{"compound": "tetragonal PbSnSeTe", "space_group": "P4/mmm", "system": "-1.5% uniaxial deformation along [100]", "method": "AM05", "strain energy Es [meV per atom]": 1.170, "applied uniaxial stress (σ > 0 for tension) [GPa]": -0.808}
{"compound": "monoclinic MgCdCu4Si2Se8", "space_group": "Pm", "system": "biaxially strained by +2% in the (001) plane", "method": "CHGNet 0.3.0 (machine-learned potential)", "strain energy Es [meV per atom]": 1.931, "half-trace of the in-plane stress tensor (compression negative) [GPa]": 0.671}
{"compound": "monoclinic ScAlO3", "space_group": "Cm", "system": "-2.4% uniaxial deformation along [100]", "method": "SevenNet-l3i5 (machine-learned potential)", "strain energy Es [meV per atom]": 2.779, "applied uniaxial stress (σ > 0 for tension) [GPa]": -3.295}
{"compound": "orthorhombic MgZnSiO4", "space_group": "Imma", "system": "-2.4% uniaxial deformation along [010]", "method": "MACE-MPA-0 (machine-learned potential)", "strain energy Es [meV per atom]": 4.042, "applied uniaxial stress (σ > 0 for tension) [GPa]": -5.527}
{"compound": "V3BiSb", "space_group": "R-3m", "system": "+1% biaxial strain in the (0001) plane", "method": "PET-OMat-S (machine-learned potential)", "strain energy Es [meV per atom]": 1.208, "half-trace of the in-plane stress tensor (compression negative) [GPa]": 1.137}
{"compound": "tetragonal Cu6TaVSe8", "space_group": "P-4m2", "system": "biaxially strained by -1% in the (001) plane", "method": "MACE-MPA-0 (machine-learned potential)", "strain energy Es [meV per atom]": 1.109, "half-trace of the in-plane stress tensor (compression negative) [GPa]": -0.781}
{"compound": "orthorhombic Sn4SSe2Te", "space_group": "Pmmm", "system": "shear strain of +6.75% between the [001] and [010] directions", "method": "r2SCAN meta-GGA", "strain energy Es [meV per atom]": 4.026, "tangential stress [GPa]": 0.666}
{"compound": "monoclinic Y6ScInN8", "space_group": "C2/m", "system": "+2.4% [001] uniaxial strain, lateral dimensions fixed", "method": "DFT-LDA", "strain energy Es [meV per atom]": 7.762, "applied uniaxial stress (σ > 0 for tension) [GPa]": 7.788}
{"compound": "tetragonal Sr2ZrTiO6", "space_group": "I4/m", "system": "biaxially strained by +1.5% in the (001) plane", "method": "rigid-ion Morse (force field)", "strain energy Es [meV per atom]": 4.685, "half-trace of the in-plane stress tensor (compression negative) [GPa]": 3.747}
{"compound": "rhombohedral GaAl6As6Sb", "space_group": "R3m", "system": "biaxially strained by -0.5% in the (0001) plane", "method": "DFT (PBE)", "strain energy Es [meV per atom]": 0.569, "half-trace of the in-plane stress tensor (compression negative) [GPa]": -0.720}
{"compound": "monoclinic VTi3Si2Ge2", "space_group": "Pm", "system": "biaxially strained by +2.4% in the (010) plane", "method": "SevenNet-0 (machine-learned potential)", "strain energy Es [meV per atom]": 6.686, "half-trace of the in-plane stress tensor (compression negative) [GPa]": 2.821}
{"compound": "monoclinic Na2MgGeO4", "space_group": "C2/m", "system": "biaxially strained by -3% in the (001) plane", "method": "PET-OMAD-S (machine-learned potential)", "strain energy Es [meV per atom]": 15.88, "half-trace of the in-plane stress tensor (compression negative) [GPa]": -8.733}
{"compound": "AgCuAu2Sn2", "space_group": "Cmcm", "system": "+2.4% biaxial strain in the (001) plane", "method": "PET-OMat-S (machine-learned potential)", "strain energy Es [meV per atom]": 7.252, "half-trace of the in-plane stress tensor (compression negative) [GPa]": 2.321}
{"compound": "tetragonal Bi2O2Se", "space_group": "I4/mmm", "system": "-0.8% uniaxial deformation along [001]", "method": "DFT (PBEsol)", "strain energy Es [meV per atom]": 0.474, "applied uniaxial stress (σ > 0 for tension) [GPa]": -0.866}
{"compound": "Bi5SbTe9", "system": "two-dimensional crystal, biaxially strained in plane by +1%", "method": "DFT (PBEsol)", "strain energy Es [meV per atom]": 1.382, "average in-plane stress (tensile positive) [N/m]": 0.687}
{"compound": "PbSi5C6", "space_group": "P3m1", "system": "-3.6% biaxial strain in the (0001) plane", "method": "DFT (PBE)", "strain energy Es [meV per atom]": 47.86, "half-trace of the in-plane stress tensor (compression negative) [GPa]": -19.36}
{"compound": "orthorhombic Fe5Ni", "space_group": "Cmmm", "system": "biaxially strained by +0.75% in the (001) plane", "method": "PET-OMat-S (machine-learned potential)", "strain energy Es [meV per atom]": 1.165, "half-trace of the in-plane stress tensor (compression negative) [GPa]": 2.124}
{"compound": "WSe2", "system": "sheet, +2% biaxial strain in its plane", "method": "DFT (PBEsol)", "strain energy Es [meV per atom]": 10.75, "average in-plane stress (tensile positive) [N/m]": 2.813}
{"compound": "HgZn3S2Se2", "space_group": "Cm", "system": "-0.75% uniaxial strain along [100]", "method": "r2SCAN meta-GGA", "strain energy Es [meV per atom]": 0.372, "applied uniaxial stress (σ > 0 for tension) [GPa]": -0.624}
{"compound": "trigonal Al3SbAs2", "space_group": "P3m1", "system": "shear strain of +4.5% between the [11-20] and [1-100] directions", "method": "PET-OMat-S (machine-learned potential)", "strain energy Es [meV per atom]": 6.082, "tangential stress [GPa]": 1.678}
{"compound": "tetragonal In5P4As", "space_group": "I-4m2", "system": "+1.5% (001) biaxial strain, out-of-plane dimension fixed", "method": "GFN1-xTB (tight binding)", "strain energy Es [meV per atom]": 4.927, "half-trace of the in-plane stress tensor (compression negative) [GPa]": 1.929}
{"compound": "monoclinic Mg2GaAl3O8", "space_group": "Cm", "system": "+0.75% uniaxial deformation along [010]", "method": "DFT (PBEsol)", "strain energy Es [meV per atom]": 0.237, "applied uniaxial stress (σ > 0 for tension) [GPa]": 1.149}
{"compound": "monoclinic ScAl3O6", "space_group": "Cm", "system": "+3.6% (100) biaxial strain, out-of-plane dimension fixed", "method": "WC", "strain energy Es [meV per atom]": 33.27, "half-trace of the in-plane stress tensor (compression negative) [GPa]": 13.36}
{"compound": "HfZrC2", "space_group": "P4/mmm", "system": "-4.5% uniaxial strain along [100], other dimensions held", "method": "PET-OMAD-S (machine-learned potential)", "strain energy Es [meV per atom]": 35.82, "applied uniaxial stress (σ > 0 for tension) [GPa]": -21.93}